{"formula": "lead dioxide", "sg": "P2/m, #10", "xc": "a learned potential, quasi-harmonic to first order, on a structure that the potential relaxed and DFT didn't", "average linear thermal expansion coefficient at room temperature (machine-learning potential) [ppm/K]": 5.3, "average linear CTE (300–1000 K, MLIP) [ppm/K]": 6.7, "thermodynamic Grüneisen parameter at room temperature computed with a machine-learned interatomic potential": 0.28, "thermal pressure coefficient at room temperature from a machine-learning potential [MPa/K]": 0.61, "expt.": "PbO2 (P42/mnm): linear thermal expansion coefficient = 7.9 10⁻⁶/K (298 to 366 K)"}